First-principles data

r²SCAN with HSE06 band edges gives substitutional Mg on the Al site in LaAlO₃ (lanthanum aluminium oxide) (space group Cmcm) (site 4c at 0 0.41 0.25) (remark: further charges may be stable) an unpaired electron number in the q = 0 state of 1 and an unpaired electron number in the q = -1 state of 0.00.